Relaxed structures from a DFT study of these cases:
- a Si dangling bond (backed by three C) with added O near the interface of SiO2 on the polar faces of 4H-SiC (model 3)
- a Si dangling bond (backed by three C) near the interface of SiO2 on the polar faces of 4H-SiC (model 3)

They can include metastable forms and reference structures, such as a clean host or a free molecule. Learned potentials proposed many of the starting structures, and made any amorphous part.

A periodic cell (C91H7O63Si119, net moment 1 μB), relaxed in r2SCAN:
280
Lattice="11.0972 0 0 -0.4268 11.089 0 -0.2774 0.1456 26.3739" pbc="T T T"
C 4.121 4.505 0.598
C 3.268 7.492 0.574
C 0.033 0.061 0.734
C 8.027 0.796 0.66
C 5.025 1.534 0.686
C 1.954 2.192 0.738
C 10.124 3.021 0.715
C 7.13 3.769 0.673
C 1.15 5.229 0.73
C 6.308 6.716 0.746
C 5.503 9.653 0.662
C 9.293 5.975 0.782
C 0.327 8.181 0.776
C 8.503 8.992 0.807
C 2.41 10.418 0.827
Si 3.711 2.76 1.222
Si 9.767 1.272 1.261
Si 6.733 2.034 1.3
Si 0.721 3.506 1.321
Si 8.844 4.25 1.311
Si 5.846 4.989 1.296
Si 2.861 5.747 1.252
Si 8.024 7.212 1.329
Si 5.007 7.949 1.285
Si 4.184 10.893 1.268
Si -0.11 6.464 1.354
Si 2.023 8.665 1.358
Si 10.223 9.455 1.392
Si 7.168 10.193 1.357
Si 1.62 0.552 1.606
C 9.725 1.284 3.188
C 6.723 2.029 3.189
C 3.718 2.768 3.152
C 0.742 3.506 3.216
C 8.851 4.244 3.205
C 5.855 4.988 3.184
C 2.88 5.738 3.165
C -0.102 6.467 3.238
C 8.011 7.225 3.216
C 5.004 7.949 3.183
C 2.034 8.673 3.245
C 7.16 10.172 3.23
C 4.164 10.896 3.185
C 10.171 9.434 3.27
C 1.609 0.551 3.396
Si 6.296 0.307 3.838
Si 8.435 2.517 3.827
Si 5.433 3.263 3.807
Si 2.453 4.008 3.815
Si 10.561 4.744 3.849
Si 7.573 5.483 3.826
Si 4.579 6.223 3.818
Si 6.718 8.441 3.835
Si 3.737 9.177 3.846
Si 3.338 1.055 3.872
Si 0.306 1.8 3.894
Si 1.606 6.952 3.857
Si 9.721 7.704 3.866
Si 0.762 9.893 3.93
Si 8.874 10.662 3.861
C 6.296 0.305 5.733
C 8.434 2.519 5.728
C 5.439 3.262 5.708
C 2.457 4.006 5.721
C 10.569 4.747 5.744
C 7.575 5.483 5.723
C 4.584 6.224 5.715
C 6.717 8.438 5.73
C 3.734 9.183 5.742
C 3.323 1.052 5.76
C 0.315 1.794 5.775
C 1.608 6.959 5.75
C 9.716 7.704 5.758
C 0.756 9.908 5.803
C 8.865 10.657 5.756
Si 6.721 2.033 6.346
Si 8.861 4.251 6.35
Si 5.863 4.989 6.338
Si 1.604 0.558 6.394
Si 9.71 1.294 6.381
Si 3.738 2.78 6.356
Si 0.752 3.519 6.377
Si 2.885 5.728 6.36
Si -0.099 6.473 6.378
Si 8.004 7.209 6.357
Si 5.008 7.946 6.355
Si 2.036 8.677 6.398
Si 10.14 9.424 6.402
Si 7.152 10.16 6.361
Si 4.167 10.903 6.373
C 6.721 2.034 8.233
C 3.732 2.777 8.237
C 8.87 4.257 8.232
C 5.861 4.988 8.225
C 2.881 5.73 8.249
C 8.008 7.213 8.241
C 5.001 7.945 8.241
C 7.152 10.156 8.249
C 1.598 0.556 8.29
C 9.715 1.291 8.264
C 0.755 3.515 8.268
C -0.093 6.482 8.269
C 2.03 8.683 8.288
C 10.142 9.43 8.294
C 4.159 10.902 8.256
Si 7.161 3.768 8.846
Si 6.294 6.72 8.843
Si 10.983 0.064 8.936
Si 8.006 0.796 8.866
Si 5.005 1.547 8.868
Si 2.04 2.282 8.904
Si 10.137 3.017 8.886
Si 4.148 4.494 8.874
Si 1.181 5.241 8.895
Si 9.296 5.986 8.873
Si 3.3 7.445 8.908
Si 0.324 8.204 8.938
Si 8.438 8.931 8.904
Si 5.441 9.667 8.873
Si 2.454 10.409 8.91
C 8.002 0.792 10.742
C 7.177 3.782 10.72
C 6.29 6.725 10.709
C 5.002 1.549 10.754
C 2.051 2.276 10.805
C 10.136 3.015 10.778
C 4.137 4.492 10.767
C 1.179 5.236 10.787
C 9.311 6.005 10.757
C 3.286 7.438 10.818
C 8.444 8.93 10.813
C 5.439 9.662 10.757
C 2.452 10.412 10.805
C 10.973 0.07 10.864
C 0.328 8.213 10.863
Si 6.728 2.049 11.296
Si 5.861 5 11.29
Si 1.604 0.559 11.448
Si 0.745 3.513 11.389
Si 8.898 4.296 11.375
Si -0.08 6.46 11.44
Si 7.986 7.187 11.374
Si 5.008 7.931 11.372
Si 7.147 10.162 11.381
Si 4.171 10.904 11.382
Si 9.662 1.314 11.456
Si 3.758 2.784 11.46
Si 2.864 5.704 11.465
Si 2.042 8.705 11.484
Si 10.135 9.431 11.517
C 6.731 2.044 13.109
C 5.807 5.009 13.103
C 0.865 3.373 13.213
C 8.91 4.355 13.227
C 7.948 7.168 13.247
C 5.003 7.905 13.245
C 1.605 0.572 13.333
C -0.035 6.52 13.318
C 7.129 10.151 13.256
C 4.196 10.904 13.261
C 9.605 1.335 13.396
C 3.801 2.786 13.443
C 2.848 5.691 13.43
C 2.079 8.736 13.418
C 10.125 9.454 13.56
Si 6.32 0.374 13.772
Si 6.708 8.396 13.807
Si 3.363 1.028 13.915
Si 0.24 1.785 13.892
Si 8.283 2.729 13.916
Si 5.631 3.328 13.889
Si 7.444 5.338 13.875
Si 4.603 6.168 13.854
Si 9.639 7.659 13.92
Si 3.846 9.183 13.95
Si 1.64 7.016 14.018
Si 8.753 10.691 14.028
Si 2.409 3.923 14.06
Si 0.811 9.983 14.095
Si 10.092 5.307 14.347
C 7.105 3.793 15.129
O 9.515 6.67 15.258
O 6.428 0.578 15.392
O 6.692 8.275 15.436
O 3.465 0.82 15.531
O 0.169 1.821 15.511
O 4.843 5.954 15.463
O 4.211 9.147 15.584
O 2.103 3.622 15.692
O 10.349 4.397 15.668
O 1.742 7.198 15.657
O 1.059 10.217 15.734
O 8.431 10.694 15.659
H 7.088 3.799 16.214
Si 5.538 8.747 16.476
Si 7.077 11.118 16.466
Si 2.468 0.129 16.601
Si 1.102 2.615 16.566
Si 4.698 6.048 17.063
Si 10.585 4.737 17.246
Si 1.843 6.75 17.209
O 6.272 9.953 17.276
O 1.81 1.408 17.361
O 7.875 1.213 17.479
O 0.57 5.866 17.486
O 3.161 5.87 17.465
O 5.207 7.533 17.492
O 0.201 3.355 17.698
O 5.488 4.862 17.804
O 2.797 10.483 17.814
O 9.368 5.323 18.138
O 1.819 7.845 18.396
Si 7.577 1.668 18.979
O 7.008 3.176 19.03
Si 5.699 4.104 19.216
O 10.518 7.607 19.431
Si 2.605 10.501 19.425
Si 9.658 6.214 19.494
O 4.443 3.173 19.641
O 6.519 0.665 19.706
Si 0.916 8.205 19.705
O 8.977 1.619 19.792
O 1.161 9.819 19.808
O 3.834 9.572 19.947
O 8.199 6.624 20.032
O 3.088 0.907 20.065
O 5.959 5.223 20.352
O 10.488 5.174 20.438
O 5.926 7.875 20.522
Si 3.842 2.162 20.77
Si 6.786 6.536 20.801
Si 4.794 8.904 21.061
O 1.386 7.628 21.156
Si 6.271 0.586 21.32
Si 9.04 1.692 21.399
O 5.028 1.543 21.688
O 2.906 3.015 21.768
O 5.569 10.146 21.779
O 9.381 3.192 21.852
Si 10.365 4.468 21.882
O 10.129 0.669 22
O 7.601 1.215 21.999
O 2.749 5.662 22.097
O 3.851 8.058 22.056
Si 2.473 7.249 22.294
O 7.121 6.364 22.381
O 0.681 4.065 22.522
Si 2.285 4.213 22.649
O 9.667 5.551 22.834
O 8.734 9.646 23.247
Si 9.501 11.063 23.438
Si 8.266 5.998 23.45
O 2.014 7.594 23.849
O -0.126 11.02 24.105
O 2.718 4.168 24.224
O 8.667 7.292 24.311
Si 8.053 8.753 24.413
O 9.033 0.839 24.461
O 7.775 4.923 24.522
O 6.446 8.624 24.509
O 5.286 4.141 24.603
O 7.146 2.438 24.656
O 4.074 6.408 24.747
O 3.956 9.118 24.672
O 5.959 11.111 24.655
Si 3.165 7.736 25.038
Si 3.923 4.826 25.108
Si 7.593 0.998 25.182
Si 6.76 3.882 25.198
Si 5.381 9.682 25.179
Si 0.82 0.398 25.552
O 1.359 1.973 25.691
O 8.531 9.455 25.782
O 1.745 10.555 25.776
H 4.755 1.663 25.961
H 9.879 3.191 25.991
H 0.818 5.369 26.005
H 6.049 6.858 26.025
H 9.052 6.133 26.068
H 0.047 8.337 26.052

A periodic cell (C91H7O63Si119, charge -1), relaxed in r2SCAN:
280
Lattice="11.0972 0 0 -0.4268 11.089 0 -0.2774 0.1456 26.3739" pbc="T T T"
C 4.123 4.502 0.593
C 3.275 7.49 0.573
C 0.039 0.058 0.734
C 8.034 0.795 0.658
C 5.03 1.531 0.685
C 1.96 2.189 0.738
C 10.131 3.017 0.714
C 7.135 3.77 0.664
C 1.155 5.226 0.73
C 6.314 6.715 0.745
C 5.511 9.652 0.663
C 9.299 5.972 0.777
C 0.334 8.178 0.777
C 8.512 8.989 0.806
C 2.417 10.415 0.827
Si 3.717 2.758 1.224
Si 9.773 1.269 1.263
Si 6.739 2.033 1.298
Si 0.727 3.503 1.323
Si 8.85 4.248 1.308
Si 5.85 4.987 1.293
Si 2.867 5.745 1.254
Si 8.031 7.209 1.33
Si 5.014 7.947 1.287
Si 4.191 10.89 1.271
Si -0.103 6.461 1.355
Si 2.031 8.662 1.361
Si 10.231 9.451 1.395
Si 7.176 10.19 1.357
Si 1.627 0.549 1.607
C 9.732 1.279 3.187
C 6.729 2.025 3.186
C 3.725 2.764 3.151
C 0.749 3.502 3.215
C 8.857 4.24 3.201
C 5.861 4.984 3.181
C 2.886 5.734 3.164
C -0.095 6.463 3.237
C 8.019 7.22 3.215
C 5.012 7.945 3.183
C 2.042 8.669 3.247
C 7.168 10.167 3.227
C 4.171 10.891 3.185
C 10.179 9.429 3.27
C 1.617 0.546 3.396
Si 6.304 0.301 3.84
Si 8.442 2.512 3.827
Si 5.439 3.259 3.81
Si 2.461 4.004 3.818
Si 7.579 5.479 3.828
Si 4.586 6.219 3.822
Si 6.726 8.435 3.839
Si 3.346 1.051 3.876
Si 0.314 1.796 3.897
Si 10.568 4.739 3.851
Si 1.613 6.947 3.862
Si 9.728 7.699 3.87
Si 3.745 9.171 3.852
Si 0.77 9.889 3.936
Si 8.882 10.655 3.864
C 6.305 0.296 5.73
C 8.441 2.513 5.723
C 5.447 3.258 5.707
C 2.466 4.002 5.72
C 10.576 4.741 5.742
C 7.582 5.478 5.721
C 4.591 6.219 5.716
C 6.725 8.43 5.731
C 3.744 9.175 5.745
C 3.333 1.046 5.76
C 0.324 1.788 5.774
C 1.615 6.952 5.752
C 9.723 7.697 5.758
C 0.765 9.902 5.806
C 8.873 10.649 5.753
Si 6.728 2.024 6.346
Si 5.87 4.986 6.344
Si 1.615 0.554 6.401
Si 9.717 1.285 6.38
Si 3.746 2.775 6.364
Si 0.762 3.515 6.38
Si 8.868 4.245 6.353
Si 2.892 5.723 6.37
Si -0.092 6.466 6.385
Si 8.012 7.202 6.365
Si 5.019 7.938 6.368
Si 2.045 8.67 6.407
Si 10.147 9.416 6.41
Si 7.161 10.15 6.368
Si 4.176 10.895 6.379
C 6.726 2.019 8.224
C 3.739 2.773 8.241
C 8.876 4.249 8.229
C 5.868 4.987 8.226
C 8.018 7.204 8.244
C 1.61 0.553 8.289
C 9.721 1.28 8.251
C 0.767 3.513 8.263
C 2.889 5.725 8.256
C -0.085 6.475 8.27
C 5.015 7.934 8.252
C 2.04 8.675 8.291
C 10.15 9.419 8.295
C 7.162 10.14 8.251
C 4.168 10.891 8.257
Si 7.16 3.754 8.835
Si 10.994 0.056 8.934
Si 8.014 0.782 8.864
Si 5.009 1.536 8.871
Si 2.046 2.282 8.917
Si 10.151 3.003 8.874
Si 4.159 4.49 8.886
Si 1.186 5.239 8.911
Si 9.304 5.981 8.884
Si 6.314 6.713 8.871
Si 3.311 7.439 8.923
Si 8.449 8.915 8.927
Si 5.45 9.657 8.886
Si 2.462 10.401 8.918
Si 0.333 8.196 8.951
C 8.008 0.77 10.732
C 10.152 2.993 10.747
C 7.164 3.756 10.693
C 6.323 6.716 10.744
C -0.11 0.062 10.838
C 5 1.534 10.75
C 2.051 2.286 10.818
C 4.152 4.49 10.774
C 1.182 5.24 10.799
C 9.322 5.985 10.761
C 3.302 7.434 10.827
C 8.46 8.906 10.832
C 5.447 9.65 10.767
C 2.458 10.405 10.807
C 0.338 8.21 10.862
Si 6.728 2.023 11.286
Si 8.884 4.25 11.311
Si 5.88 4.989 11.313
Si 1.609 0.558 11.444
Si 9.674 1.293 11.432
Si 0.746 3.515 11.408
Si 5.027 7.918 11.398
Si 7.161 10.137 11.396
Si 4.174 10.89 11.394
Si 3.766 2.781 11.467
Si 2.875 5.702 11.475
Si -0.081 6.478 11.477
Si 8.033 7.162 11.46
Si 2.049 8.696 11.5
Si 10.151 9.433 11.541
C 6.722 2.003 13.094
C 8.909 4.261 13.125
C 5.864 4.995 13.127
C 1.612 0.589 13.323
C 0.717 3.516 13.278
C 5.03 7.889 13.268
C 7.145 10.116 13.265
C 4.192 10.888 13.272
C 9.619 1.305 13.352
C 3.799 2.787 13.44
C 2.872 5.68 13.421
C -0.055 6.485 13.37
C 8.042 7.119 13.37
C 2.079 8.725 13.43
C 10.156 9.459 13.484
Si 6.327 0.337 13.772
Si 0.247 1.799 13.843
Si 3.363 1.031 13.915
Si 8.293 2.664 13.86
Si 5.658 3.31 13.892
Si 10.524 4.768 13.874
Si 7.553 5.29 13.884
Si 4.633 6.145 13.865
Si 6.756 8.35 13.851
Si 2.392 3.922 14.032
Si 1.641 6.994 14.035
Si 3.85 9.164 13.967
Si 8.791 10.656 14.006
Si 0.793 9.988 14.081
Si 9.739 7.671 14.162
C 7.174 3.74 15.107
O 6.427 0.561 15.389
O 3.435 0.874 15.541
O 0.111 1.868 15.457
O 10.239 4.718 15.495
O 4.838 5.942 15.481
O 6.679 8.27 15.472
O 4.211 9.164 15.602
O 8.449 10.723 15.634
O 2.06 3.652 15.667
O 1.866 7.173 15.661
O 9.814 7.575 15.71
O 1.035 10.266 15.718
H 7.187 3.737 16.193
Si 7.098 11.114 16.448
Si 1.013 2.676 16.523
Si 5.536 8.762 16.495
Si 2.407 0.196 16.59
Si 10.51 4.92 17.068
Si 4.699 6.059 17.077
Si 1.867 6.764 17.219
O 1.718 1.476 17.341
O 6.284 9.969 17.286
O 7.881 1.223 17.46
O 0.016 3.463 17.519
O 0.596 5.883 17.504
O 3.177 5.875 17.531
O 5.193 7.549 17.511
O 5.52 4.877 17.8
O 2.744 10.564 17.811
O 9.32 5.468 18.029
O 1.84 7.875 18.402
Si 7.597 1.678 18.956
O 7.042 3.192 19.035
Si 5.73 4.121 19.206
Si 9.637 6.279 19.413
O 10.517 7.659 19.43
Si 2.59 10.546 19.418
O 4.473 3.189 19.635
O 6.526 0.692 19.694
Si 0.918 8.233 19.693
O 8.995 1.602 19.774
O 1.167 9.846 19.83
O 3.841 9.63 19.922
O 8.191 6.683 20.007
O 3.078 0.947 20.076
O 5.981 5.237 20.349
O 10.431 5.197 20.356
O 5.9 7.895 20.504
Si 3.858 2.192 20.763
Si 6.787 6.571 20.775
Si 4.789 8.946 21.035
O 1.378 7.641 21.151
Si 6.284 0.613 21.304
Si 9.059 1.696 21.377
O 5.039 1.564 21.685
O 2.929 3.055 21.761
O 9.42 3.194 21.815
Si 10.36 4.505 21.805
O 5.584 10.172 21.762
O 10.137 0.67 21.997
O 7.616 1.237 21.987
O 3.836 8.127 22.044
O 2.798 5.705 22.086
Si 2.479 7.286 22.279
O 0.695 4.146 22.441
O 7.116 6.411 22.362
Si 2.296 4.262 22.618
O 9.647 5.557 22.786
O 8.743 9.646 23.246
Si 8.258 6.01 23.42
Si 9.506 11.066 23.433
O 2.025 7.604 23.845
O -0.122 11.022 24.105
O 2.701 4.202 24.205
O 8.677 7.288 24.302
Si 8.065 8.749 24.411
O 9.039 0.838 24.46
O 7.754 4.933 24.489
O 6.458 8.627 24.513
O 5.274 4.125 24.6
O 7.156 2.441 24.652
O 4.088 6.411 24.748
O 3.966 9.12 24.675
O 5.965 11.114 24.656
Si 3.174 7.737 25.036
Si 3.917 4.829 25.099
Si 7.6 1.001 25.18
Si 6.758 3.885 25.186
Si 5.391 9.683 25.181
Si 0.825 0.396 25.553
O 1.366 1.97 25.691
O 8.547 9.447 25.78
O 1.749 10.552 25.775
H 4.76 1.66 25.96
H 9.887 3.185 25.99
H 0.825 5.365 26.005
H 6.055 6.858 26.024
H 9.057 6.133 26.062
H 0.057 8.335 26.053

A periodic cell (C91H7O63Si119, net moment 1 μB), relaxed in r2SCAN:
280
Lattice="11.0972 0 0 -0.4268 11.089 0 -0.2774 0.1456 26.3739" pbc="T T T"
C 4.118 4.497 0.596
C 3.271 7.487 0.588
C 0.035 0.054 0.743
C 8.029 0.79 0.665
C 5.025 1.526 0.692
C 1.955 2.185 0.745
C 10.125 3.013 0.721
C 7.131 3.766 0.668
C 1.15 5.223 0.737
C 5.507 9.647 0.672
C 9.293 5.969 0.786
C 6.308 6.711 0.754
C 0.33 8.175 0.786
C 8.507 8.985 0.815
C 2.413 10.411 0.838
Si 3.712 2.753 1.227
Si 9.768 1.264 1.268
Si 6.733 2.029 1.301
Si 0.722 3.499 1.328
Si 8.844 4.244 1.313
Si 5.845 4.983 1.296
Si 2.862 5.74 1.259
Si 8.025 7.206 1.337
Si 5.01 7.943 1.297
Si 4.186 10.885 1.277
Si -0.109 6.458 1.361
Si 2.025 8.659 1.371
Si 10.226 9.447 1.401
Si 7.171 10.186 1.365
Si 1.622 0.545 1.615
C 9.724 1.276 3.194
C 6.721 2.022 3.192
C 3.717 2.761 3.158
C 0.741 3.498 3.222
C 8.848 4.237 3.208
C 5.853 4.981 3.187
C 2.879 5.73 3.172
C -0.103 6.46 3.245
C 8.01 7.218 3.224
C 5.004 7.942 3.194
C 7.159 10.164 3.237
C 4.164 10.887 3.194
C 2.034 8.666 3.258
C 10.171 9.426 3.279
C 1.609 0.543 3.405
Si 6.295 0.298 3.845
Si 8.433 2.509 3.83
Si 5.431 3.256 3.813
Si 2.453 4.001 3.821
Si 7.57 5.476 3.83
Si 4.579 6.216 3.826
Si 6.717 8.432 3.845
Si 3.339 1.047 3.88
Si 0.305 1.792 3.9
Si 10.559 4.736 3.853
Si 1.605 6.943 3.867
Si 9.72 7.696 3.874
Si 3.738 9.168 3.859
Si 0.762 9.885 3.942
Si 8.873 10.652 3.868
C 6.292 0.294 5.74
C 8.428 2.512 5.73
C 5.436 3.257 5.716
C 2.457 4 5.727
C 10.565 4.738 5.748
C 7.572 5.476 5.727
C 4.582 6.217 5.725
C 6.713 8.427 5.742
C 3.324 1.044 5.767
C 0.314 1.784 5.779
C 1.605 6.949 5.761
C 9.712 7.694 5.766
C 3.734 9.171 5.757
C 0.754 9.899 5.816
C 8.86 10.646 5.761
Si 6.716 2.022 6.349
Si 5.862 4.986 6.347
Si 1.606 0.551 6.402
Si 9.704 1.284 6.378
Si 3.736 2.772 6.364
Si 0.751 3.51 6.376
Si 8.856 4.243 6.352
Si 2.884 5.721 6.372
Si -0.103 6.463 6.385
Si 7.999 7.199 6.366
Si 5.007 7.934 6.377
Si 2.035 8.668 6.41
Si 10.135 9.414 6.41
Si 7.147 10.148 6.371
Si 4.163 10.892 6.387
C 6.71 2.018 8.233
C 3.728 2.77 8.246
C 8.861 4.248 8.235
C 5.861 4.989 8.236
C 1.6 0.551 8.297
C 9.704 1.282 8.253
C 0.753 3.508 8.262
C 2.882 5.724 8.263
C -0.098 6.473 8.275
C 8.004 7.203 8.252
C 5 7.93 8.272
C 2.028 8.672 8.3
C 10.134 9.42 8.301
C 7.143 10.139 8.26
C 4.149 10.887 8.272
Si 7.147 3.752 8.839
Si 10.98 0.064 8.921
Si 7.996 0.782 8.863
Si 4.993 1.532 8.876
Si 2.034 2.282 8.913
Si 10.137 3.005 8.87
Si 4.153 4.486 8.881
Si 1.178 5.231 8.894
Si 9.288 5.979 8.88
Si 6.303 6.714 8.885
Si 3.294 7.439 8.938
Si 0.322 8.197 8.943
Si 8.43 8.915 8.919
Si 5.431 9.655 8.896
Si 2.444 10.394 8.934
C 7.985 0.77 10.737
C 10.135 2.998 10.749
C 7.149 3.754 10.705
C 10.97 0.082 10.823
C 4.978 1.526 10.762
C 2.037 2.291 10.821
C 4.154 4.483 10.768
C 1.181 5.228 10.778
C 9.308 5.984 10.766
C 6.314 6.723 10.778
C 8.435 8.911 10.833
C 5.42 9.646 10.784
C 2.429 10.391 10.841
C 3.277 7.434 10.861
C 0.315 8.213 10.86
Si 6.703 2.02 11.291
Si 8.866 4.249 11.312
Si 5.87 4.988 11.325
Si 1.589 0.569 11.439
Si 9.65 1.3 11.421
Si 0.73 3.517 11.403
Si -0.07 6.462 11.42
Si 5.002 7.92 11.424
Si 7.13 10.139 11.394
Si 4.145 10.884 11.411
Si 3.753 2.78 11.467
Si 2.867 5.686 11.46
Si 8.032 7.169 11.461
Si 10.126 9.462 11.484
Si 2.005 8.678 11.554
C 6.691 1.998 13.103
C 8.885 4.257 13.135
C 5.863 5.001 13.146
C 1.579 0.641 13.32
C 9.586 1.316 13.348
C 0.684 3.53 13.285
C -0.067 6.453 13.281
C 4.996 7.892 13.307
C 7.103 10.119 13.268
C 4.152 10.875 13.297
C 3.785 2.783 13.448
C 2.978 5.518 13.35
C 10.111 9.525 13.409
C 8.052 7.137 13.453
C 1.985 8.753 13.536
Si 6.286 0.336 13.787
Si 0.205 1.825 13.842
Si 3.338 1.036 13.928
Si 8.263 2.658 13.861
Si 5.637 3.31 13.904
Si 10.495 4.776 13.863
Si 7.541 5.27 13.917
Si 4.628 6.146 13.905
Si 9.797 7.737 13.948
Si 6.72 8.372 13.882
Si 2.356 3.9 14.049
Si 3.795 9.158 14.026
Si 8.739 10.682 13.979
Si 0.739 10.089 14.082
Si 1.092 7.373 14.49
C 7.161 3.725 15.125
O -0.34 7.81 15.328
O 6.423 0.557 15.403
O 0.06 1.891 15.457
O 10.222 4.888 15.499
O 4.835 5.924 15.516
O 6.685 8.269 15.507
O 3.398 0.886 15.554
O 4.212 9.177 15.644
O 8.438 10.683 15.621
O 2.019 3.655 15.683
O 0.955 10.339 15.726
O 2.083 7.084 15.766
H 7.17 3.705 16.209
Si 0.971 2.676 16.53
Si 5.531 8.762 16.534
Si 7.099 11.11 16.458
Si 2.369 0.221 16.611
Si 10.519 4.938 17.088
Si 4.755 6.025 17.12
Si 1.973 6.686 17.344
O 6.295 9.968 17.308
O 1.678 1.496 17.362
O 7.914 1.215 17.456
O -0.055 3.459 17.503
O 0.647 5.857 17.511
O 5.199 7.537 17.535
O 3.263 5.78 17.661
O 5.639 4.87 17.802
O 2.701 10.558 17.809
O 9.338 5.576 17.997
O 1.904 7.805 18.508
Si 7.64 1.657 18.965
O 7.111 3.18 19.058
Si 5.794 4.104 19.218
Si 9.634 6.314 19.436
O 10.532 7.68 19.424
Si 2.6 10.551 19.425
O 4.523 3.176 19.607
O 6.555 0.68 19.687
Si 0.933 8.227 19.75
O 9.04 1.559 19.773
O 1.186 9.838 19.848
O 3.865 9.645 19.903
O 8.185 6.719 20.008
O 3.09 0.96 20.057
O 10.415 5.2 20.337
O 6.016 5.221 20.363
O 5.875 7.876 20.52
Si 3.884 2.2 20.747
Si 6.788 6.573 20.796
Si 4.784 8.954 21.041
O 1.33 7.642 21.218
Si 6.304 0.609 21.3
Si 9.087 1.679 21.379
O 5.056 1.561 21.669
O 2.961 3.083 21.729
O 9.447 3.184 21.794
Si 10.371 4.503 21.795
O 5.597 10.171 21.759
O 10.154 0.653 22.012
O 7.634 1.238 21.978
O 3.799 8.17 22.046
O 2.817 5.727 22.091
Si 2.469 7.297 22.314
O 0.718 4.159 22.404
O 7.129 6.414 22.375
Si 2.318 4.274 22.604
O 9.654 5.551 22.775
O 8.739 9.636 23.255
Si 8.272 6.001 23.431
Si 9.508 11.052 23.448
O 2.018 7.602 23.877
O -0.122 11.004 24.119
O 2.711 4.197 24.192
O 8.687 7.278 24.313
Si 8.064 8.737 24.422
O 9.038 0.834 24.465
O 7.771 4.914 24.489
O 6.457 8.611 24.524
O 5.281 4.134 24.601
O 7.145 2.431 24.658
O 3.966 9.113 24.686
O 5.969 11.1 24.66
O 4.084 6.411 24.759
Si 3.918 4.826 25.101
Si 3.174 7.736 25.059
Si 7.598 0.993 25.186
Si 6.76 3.879 25.189
Si 5.392 9.673 25.19
Si 0.824 0.388 25.563
O 1.362 1.964 25.698
O 8.543 9.441 25.79
O 1.749 10.546 25.787
H 4.754 1.653 25.966
H 9.881 3.182 25.996
H 0.819 5.363 26.012
H 6.049 6.857 26.033
H 9.051 6.13 26.071
H 0.053 8.333 26.062
